Computed values

Sc-Mg-Ru compound Sc<sub>3</sub>MgRu<sub>4</sub> (R-3m)
functional: r2SCAN
ħω_p: 4.28 eV
√⟨v_F²⟩: 3.55 ×10⁵ m/s
resistivity–mean free path product (ρλ): 10.9 ×10⁻¹⁶ Ω m²
minimum plasma frequency: 4.10 eV
ω<sub>p</sub>,max: 4.37 eV
ρ × λ (best axis): 10.6 ×10⁻¹⁶ Ω m²

Nb-Pt-Al compound Nb<sub>12</sub>PtAl<sub>3</sub> (Pmmm)
functional: r2SCAN
ħω_p: 2.86 eV
√⟨v_F²⟩: 2.18 ×10⁵ m/s
resistivity–mean free path product (ρλ): 14.4 ×10⁻¹⁶ Ω m²
minimum plasma frequency: 2.51 eV
ω<sub>p</sub>,max: 3.06 eV
ρ × λ (best axis): 13.0 ×10⁻¹⁶ Ω m²

ruthenarsenite (RuAs)
functional: r2SCAN
ħω_p: 1.90 eV
√⟨v_F²⟩: 3.49 ×10⁵ m/s
resistivity–mean free path product (ρλ): 53.6 ×10⁻¹⁶ Ω m²
minimum plasma frequency: 1.55 eV
ω<sub>p</sub>,max: 2.26 eV
ρ × λ (best axis): 44.3 ×10⁻¹⁶ Ω m²

scandium platinum germanide ScPt<sub>3</sub>Ge<sub>2</sub> (C2/m)
functional: r2SCAN
ħω_p: 2.64 eV
√⟨v_F²⟩: 3.52 ×10⁵ m/s
resistivity–mean free path product (ρλ): 26.8 ×10⁻¹⁶ Ω m²
minimum plasma frequency: 1.73 eV
ω<sub>p</sub>,max: 3.20 eV
ρ × λ (best axis): 19.7 ×10⁻¹⁶ Ω m²

Mg-Pd-In compound Mg<sub>3</sub>Pd<sub>4</sub>In<sub>4</sub> (Immm)
functional: r2SCAN
ħω_p: 5.47 eV
√⟨v_F²⟩: 7.79 ×10⁵ m/s
resistivity–mean free path product (ρλ): 14.1 ×10⁻¹⁶ Ω m²
minimum plasma frequency: 4.57 eV
ω<sub>p</sub>,max: 6.11 eV
ρ × λ (best axis): 12.0 ×10⁻¹⁶ Ω m²

Sc-Zr-Ru-Rh compound ScZrRuRh (P4mm)
functional: r2SCAN
ħω_p: 3.60 eV
√⟨v_F²⟩: 5.19 ×10⁵ m/s
resistivity–mean free path product (ρλ): 21.2 ×10⁻¹⁶ Ω m²
minimum plasma frequency: 3.02 eV
ω<sub>p</sub>,max: 3.86 eV
ρ × λ (best axis): 18.0 ×10⁻¹⁶ Ω m²

CaMgPdGa2 (Imm2)
functional: r2SCAN
ħω_p: 5.76 eV
√⟨v_F²⟩: 6.79 ×10⁵ m/s
resistivity–mean free path product (ρλ): 11.1 ×10⁻¹⁶ Ω m²
minimum plasma frequency: 5.35 eV
ω<sub>p</sub>,max: 6.25 eV
ρ × λ (best axis): 10.3 ×10⁻¹⁶ Ω m²

ScNi3 (P63/mmc)
functional: r2SCAN
ħω_p: 3.64 eV
√⟨v_F²⟩: 2.90 ×10⁵ m/s
resistivity–mean free path product (ρλ): 13.2 ×10⁻¹⁶ Ω m²
minimum plasma frequency: 2.93 eV
ω<sub>p</sub>,max: 4.76 eV
ρ × λ (best axis): 6.90 ×10⁻¹⁶ Ω m²

Zr3AuZn2 (P4/mmm)
functional: r2SCAN
ħω_p: 3.22 eV
√⟨v_F²⟩: 3.25 ×10⁵ m/s
resistivity–mean free path product (ρλ): 16.8 ×10⁻¹⁶ Ω m²
minimum plasma frequency: 2.64 eV
ω<sub>p</sub>,max: 3.47 eV
ρ × λ (best axis): 14.8 ×10⁻¹⁶ Ω m²

Hf2NbRh (P4/mmm)
functional: r2SCAN
ħω_p: 5.50 eV
√⟨v_F²⟩: 4.67 ×10⁵ m/s
resistivity–mean free path product (ρλ): 8.21 ×10⁻¹⁶ Ω m²
minimum plasma frequency: 5.10 eV
ω<sub>p</sub>,max: 6.21 eV
ρ × λ (best axis): 6.67 ×10⁻¹⁶ Ω m²

gadolinium cobalt carbide GdCoC (P4<sub>2</sub>/mmc)
functional: r2SCAN
ħω_p: 1.87 eV
√⟨v_F²⟩: 1.99 ×10⁵ m/s
resistivity–mean free path product (ρλ): 32.1 ×10⁻¹⁶ Ω m²
minimum plasma frequency: 1.80 eV
ω<sub>p</sub>,max: 2.01 eV
ρ × λ (best axis): 23.6 ×10⁻¹⁶ Ω m²

Pd-Ag-Au compound Pd<sub>2</sub>Ag<sub>3</sub>Au<sub>2</sub> (C2/m)
functional: r2SCAN
ħω_p: 5.93 eV
√⟨v_F²⟩: 8.62 ×10⁵ m/s
resistivity–mean free path product (ρλ): 13.0 ×10⁻¹⁶ Ω m²
minimum plasma frequency: 5.18 eV
ω<sub>p</sub>,max: 6.77 eV
ρ × λ (best axis): 10.9 ×10⁻¹⁶ Ω m²

Mo-Ru compound MoRu<sub>2</sub> (P6<sub>3</sub>/mmc)
functional: r2SCAN
ħω_p: 3.93 eV
√⟨v_F²⟩: 2.84 ×10⁵ m/s
resistivity–mean free path product (ρλ): 10.0 ×10⁻¹⁶ Ω m²
minimum plasma frequency: 3.68 eV
ω<sub>p</sub>,max: 4.05 eV
ρ × λ (best axis): 9.77 ×10⁻¹⁶ Ω m²

Ta6Nb5Al (Immm)
functional: r2SCAN
ħω_p: 3.17 eV
√⟨v_F²⟩: 2.47 ×10⁵ m/s
resistivity–mean free path product (ρλ): 13.5 ×10⁻¹⁶ Ω m²
minimum plasma frequency: 2.66 eV
ω<sub>p</sub>,max: 3.52 eV
ρ × λ (best axis): 11.7 ×10⁻¹⁶ Ω m²

Sc-Mg-Ni-Ru compound ScMgNiRu (F-43m)
functional: r2SCAN
ħω_p: 5.55 eV
√⟨v_F²⟩: 5.57 ×10⁵ m/s
resistivity–mean free path product (ρλ): 9.17 ×10⁻¹⁶ Ω m²

YAm6O12 (R-3)
functional: r2SCAN
ħω_p: 0.79 eV
√⟨v_F²⟩: 0.78 ×10⁵ m/s
resistivity–mean free path product (ρλ): 67.0 ×10⁻¹⁶ Ω m²
minimum plasma frequency: 0.78 eV
ω<sub>p</sub>,max: 0.79 eV
ρ × λ (best axis): 61.8 ×10⁻¹⁶ Ω m²

La2RuPd (P4/mmm)
functional: r2SCAN
ħω_p: 3.30 eV
√⟨v_F²⟩: 6.31 ×10⁵ m/s
resistivity–mean free path product (ρλ): 29.8 ×10⁻¹⁶ Ω m²
minimum plasma frequency: 3.21 eV
ω<sub>p</sub>,max: 3.46 eV
ρ × λ (best axis): 27.0 ×10⁻¹⁶ Ω m²

La-Ag-Zn compound La<sub>8</sub>AgZn<sub>2</sub> (C2/m)
functional: r2SCAN
ħω_p: 2.37 eV
√⟨v_F²⟩: 2.85 ×10⁵ m/s
resistivity–mean free path product (ρλ): 26.5 ×10⁻¹⁶ Ω m²
minimum plasma frequency: 2.12 eV
ω<sub>p</sub>,max: 2.58 eV
ρ × λ (best axis): 22.6 ×10⁻¹⁶ Ω m²

Sr-Mg-Sn compound Sr<sub>3</sub>Mg<sub>2</sub>Sn<sub>4</sub> (C2/m)
functional: r2SCAN
ħω_p: 2.21 eV
√⟨v_F²⟩: 5.18 ×10⁵ m/s
resistivity–mean free path product (ρλ): 54.3 ×10⁻¹⁶ Ω m²
minimum plasma frequency: 1.54 eV
ω<sub>p</sub>,max: 2.64 eV
ρ × λ (best axis): 40.9 ×10⁻¹⁶ Ω m²

Pt3Ga2Sb (Cmcm)
functional: r2SCAN
ħω_p: 5.54 eV
√⟨v_F²⟩: 7.47 ×10⁵ m/s
resistivity–mean free path product (ρλ): 13.2 ×10⁻¹⁶ Ω m²
minimum plasma frequency: 5.05 eV
ω<sub>p</sub>,max: 6.09 eV
ρ × λ (best axis): 10.9 ×10⁻¹⁶ Ω m²

Cu-In compound Cu<sub>11</sub>In<sub>9</sub> (P2/m)
functional: r2SCAN
ħω_p: 6.28 eV
√⟨v_F²⟩: 10.6 ×10⁵ m/s
resistivity–mean free path product (ρλ): 13.8 ×10⁻¹⁶ Ω m²
minimum plasma frequency: 5.26 eV
ω<sub>p</sub>,max: 7.21 eV
ρ × λ (best axis): 10.9 ×10⁻¹⁶ Ω m²

nickel platinum germanide Ni<sub>2</sub>PtGe (I4/mcm)
functional: r2SCAN
ħω_p: 1.90 eV
√⟨v_F²⟩: 2.25 ×10⁵ m/s
resistivity–mean free path product (ρλ): 32.2 ×10⁻¹⁶ Ω m²
minimum plasma frequency: 1.82 eV
ω<sub>p</sub>,max: 1.94 eV
ρ × λ (best axis): 32.0 ×10⁻¹⁶ Ω m²

L12 HfPt3 (Pm-3m)
functional: r2SCAN
ħω_p: 2.35 eV
√⟨v_F²⟩: 8.30 ×10⁵ m/s
resistivity–mean free path product (ρλ): 80.3 ×10⁻¹⁶ Ω m²

ytterbium hydride Yb<sub>3</sub>H<sub>8</sub> (P-31m)
functional: r2SCAN
ħω_p: 0.36 eV
√⟨v_F²⟩: 0.18 ×10⁵ m/s
resistivity–mean free path product (ρλ): 89.0 ×10⁻¹⁶ Ω m²
minimum plasma frequency: 0.30 eV
ω<sub>p</sub>,max: 0.39 eV
ρ × λ (best axis): 85.2 ×10⁻¹⁶ Ω m²

Ti9W4Co (P63/mmc)
functional: r2SCAN
ħω_p: 1.94 eV
√⟨v_F²⟩: 1.52 ×10⁵ m/s
resistivity–mean free path product (ρλ): 21.8 ×10⁻¹⁶ Ω m²
minimum plasma frequency: 1.51 eV
ω<sub>p</sub>,max: 2.60 eV
ρ × λ (best axis): 12.8 ×10⁻¹⁶ Ω m²

tin phosphide SnP<sub>3</sub> (R-3m)
functional: r2SCAN
ħω_p: 3.68 eV
√⟨v_F²⟩: 7.22 ×10⁵ m/s
resistivity–mean free path product (ρλ): 27.3 ×10⁻¹⁶ Ω m²
minimum plasma frequency: 3.19 eV
ω<sub>p</sub>,max: 4.50 eV
ρ × λ (best axis): 19.6 ×10⁻¹⁶ Ω m²

Y-Ru-Rh compound Y<sub>4</sub>RuRh (C2/c)
functional: r2SCAN
ħω_p: 2.07 eV
√⟨v_F²⟩: 2.72 ×10⁵ m/s
resistivity–mean free path product (ρλ): 34.1 ×10⁻¹⁶ Ω m²
minimum plasma frequency: 1.54 eV
ω<sub>p</sub>,max: 2.38 eV
ρ × λ (best axis): 25.9 ×10⁻¹⁶ Ω m²

Au2AgIn (Pmmn)
functional: r2SCAN
ħω_p: 8.04 eV
√⟨v_F²⟩: 12.8 ×10⁵ m/s
resistivity–mean free path product (ρλ): 10.1 ×10⁻¹⁶ Ω m²
minimum plasma frequency: 7.75 eV
ω<sub>p</sub>,max: 8.58 eV
ρ × λ (best axis): 9.01 ×10⁻¹⁶ Ω m²

CaSbS3 (Pnma)
functional: r2SCAN
ħω_p: 2.39 eV
√⟨v_F²⟩: 4.73 ×10⁵ m/s
resistivity–mean free path product (ρλ): 42.7 ×10⁻¹⁶ Ω m²
minimum plasma frequency: 1.48 eV
ω<sub>p</sub>,max: 2.83 eV
ρ × λ (best axis): 30.7 ×10⁻¹⁶ Ω m²

Ca<sub>4</sub>La<sub>2</sub>Sb<sub>3</sub>O<sub>2</sub> (I4/mmm)
functional: r2SCAN+rVV10
ħω_p: 2.19 eV
√⟨v_F²⟩: 4.22 ×10⁵ m/s
resistivity–mean free path product (ρλ): 45.8 ×10⁻¹⁶ Ω m²
minimum plasma frequency: 0.13 eV
ω<sub>p</sub>,max: 2.68 eV
ρ × λ (best axis): 30.6 ×10⁻¹⁶ Ω m²

Sc3Ag2In (P4/mmm)
functional: r2SCAN
ħω_p: 4.04 eV
√⟨v_F²⟩: 4.24 ×10⁵ m/s
resistivity–mean free path product (ρλ): 13.6 ×10⁻¹⁶ Ω m²
minimum plasma frequency: 3.58 eV
ω<sub>p</sub>,max: 4.25 eV
ρ × λ (best axis): 12.6 ×10⁻¹⁶ Ω m²

La-Fe-Co compound LaFeCo<sub>2</sub> (R-3m)
functional: r2SCAN
ħω_p: 2.57 eV
√⟨v_F²⟩: 2.81 ×10⁵ m/s
resistivity–mean free path product (ρλ): 25.3 ×10⁻¹⁶ Ω m²
minimum plasma frequency: 1.43 eV
ω<sub>p</sub>,max: 2.99 eV
ρ × λ (best axis): 20.7 ×10⁻¹⁶ Ω m²